Computed values

- diffusion of the pair of substitutional Ti and a vacancy on Si sites along the Σ11 (113)[1-10] symmetric tilt grain boundary in fluorite NiSi2: DFT (r2SCAN) (remark: not checked against measurements) defect segregation energy with respect to bulk NiSi2 (negative = bound) -1.63 eV